| crystal | space group | case | theory | remark | result |
|---|---|---|---|---|---|
| monoclinic zirconium oxide | - | point defect S$_\text{O}$, on O bonded to 3 Zr at 2.09 Å on average, magnetization 1 μB per cell at charge +1 and 0 μB per cell at charge 0 | r2SCAN + one-dimensional multiphonon theory with HSE06 coupling | it has rearranged away from the named sites; one charge is never the lowest (negative U); the host also self-traps holes; from an extrapolated curve; depends on where the coupling is taken; such values missed their lab check badly, and real capture can be far faster | direct multiphonon capture cross-section at 300 K (hole capture at charge 0) 7.2e-15 cm² |
| wurtzite gallium mononitride | - | point defect As$_\text{Ga}$, spin state with total moment 0 μB for defect charge +2 and 1 μB for defect charge +1 | HSE06 + one-dimensional multiphonon theory | one charge is never the lowest (negative U); from an extrapolated curve; near or past the s-wave limit, so it only shows fast capture; such values missed their lab check badly, and real capture can be far faster | direct multiphonon capture cross-section at 300 K (electron capture at charge +2) 4.9e-14 cm²; direct multiphonon capture cross-section at 150 K (electron capture at charge +2) 1.8e-14 cm²; direct multiphonon capture cross-section at 450 K (electron capture at charge +2) 1.1e-13 cm²; direct multiphonon capture coefficient at 300 K (electron capture at charge +2) 1.3e-06 cm³/s; activation energy of the capture cross-section near 300 K (electron capture at charge +2) 0.05 eV |
| o-hafnium dioxide | Pca2$_{1}$, no. 29 | point defect v$_\text{O}$, 4-coordinate O site, mean O–Hf bond length 2.18 Å, spin-only moments 0 μB (charge +2) and 1 μB (charge +1), charge +1 in a higher-lying local minimum | HSE06 + one-dimensional multiphonon theory | from an extrapolated curve; other routes probably dominate; near or past the s-wave limit, so it only shows fast capture; such values missed their lab check badly, and real capture can be far faster | direct multiphonon capture cross-section at 300 K (electron capture at charge +2) 4.5e-15 cm²; direct multiphonon capture cross-section at 150 K (electron capture at charge +2) 2.2e-15 cm²; direct multiphonon capture cross-section at 450 K (electron capture at charge +2) 7.6e-15 cm²; direct multiphonon capture coefficient at 300 K (electron capture at charge +2) 3.8e-08 cm³/s; activation energy of the capture cross-section near 300 K (electron capture at charge +2) 0.03 eV |
| beta-trisilicon tetranitride | P6$_{3}$/m, no. 176 | point defect As$_\text{N}$, on N bonded to 3 Si at 1.74 Å on average, magnetization 0 μB per cell at charge -2 and 1 μB per cell at charge -3 | DD-r2SCAN + one-dimensional multiphonon theory with HSE06 coupling | it has rearranged away from the named sites; one charge is never the lowest (negative U); the repulsion is overstated; such values missed their lab check badly, and real capture can be far faster | direct multiphonon capture cross-section at 300 K (electron capture at charge -2) 3.5e-20 cm² |
| wurtzite aluminium nitride | P6$_{3}$mc, no. 186 | point defect Ru$_\text{Al}$, spin state with total moment 1 μB for defect charge +2 and 0 μB for defect charge +1 | HISS + one-dimensional multiphonon theory with HSE06 coupling | from an extrapolated curve; other routes probably dominate; such values missed their lab check badly, and real capture can be far faster | direct multiphonon capture cross-section at 300 K (hole capture at charge +1) 1.6e-22 cm² |
| indium gallium zinc oxide | P2/m, no. 10 | point defect v$_\text{Ga}$, no cation disorder, net spin moment per supercell 1 μB in charge state 0 and 0 μB in charge state -1 | HISS + one-dimensional multiphonon theory with HSE06 coupling | one charge is never the lowest (negative U); the same atoms are lower as another defect; from an extrapolated curve; near or past the s-wave limit, so it only shows fast capture; depends on where the coupling is taken; such values missed their lab check badly, and real capture can be far faster | direct multiphonon capture cross-section at 300 K (hole capture at charge -1) 1.6e-15 cm² |
| bixbyite indium sesquioxide | - | point defect Mo$_\text{In}$, on In bonded to 6 O at 2.19 Å on average, magnetization 0 μB per cell at charge +3 and 1 μB per cell at charge +2 | HISS + one-dimensional multiphonon theory with HSE06 coupling | other routes probably dominate; such values missed their lab check badly, and real capture can be far faster | direct multiphonon capture cross-section at 300 K (electron capture at charge +3) 2.4e-16 cm² |
| diamond cubic Si | Fd-3m | S on Si's site next to Sn on Si's site, net spin 0 μB at charge +2 and 1 μB at charge +1 | r2SCAN + one-dimensional multiphonon theory with HSE06 coupling | other routes probably dominate; such values missed their lab check badly, and real capture can be far faster | direct multiphonon capture cross-section at 300 K (hole capture at charge +1) 1.7e-21 cm² |
| 4H-carborundum | - | point defect In$_\text{Si}$, Si_h site, net magnetic moment 1 μB when the charge is 0 and 0 μB when it is -1 | r2SCAN + one-dimensional multiphonon theory with HSE06 coupling | from an extrapolated curve; near or past the s-wave limit, so it only shows fast capture; such values missed their lab check badly, and real capture can be far faster | direct multiphonon capture cross-section at 300 K (hole capture at charge -1) 1.9e-13 cm² |
| beta-gallia | - | point defect Li$_\text{Ga}$, 4-coordinate Ga site, mean Ga–O bond length 1.84 Å, spin-only moments 3 μB (charge +1) and 2 μB (charge 0), charge 0 in a higher-lying local minimum | HISS + one-dimensional multiphonon theory with HSE06 coupling | the spin is unsure; the host also self-traps holes; from an extrapolated curve; such values missed their lab check badly, and real capture can be far faster | direct multiphonon capture cross-section at 300 K (hole capture at charge 0) 4.4e-16 cm² |
| quartz (silicon(IV) oxide) | P3$_{2}$21, no. 154 | point defect Au$_\text{i}$, M$_{tot}$ = 1 μ_B at q = 0, M$_{tot}$ = 0 μ_B at q = -1, metastable state at q = -1 | r2SCAN + one-dimensional multiphonon theory with HSE06 coupling | one charge is never the lowest (negative U); such values missed their lab check badly, and real capture can be far faster | direct multiphonon capture cross-section at 300 K (electron capture at charge 0) 4.1e-17 cm² |